Calculated properties

P<sub>2</sub>S<sub>6</sub>Zn<sub>2</sub> [C2/m] by HSE06+D3 -> cell volume per atom 18.9 Å³/atom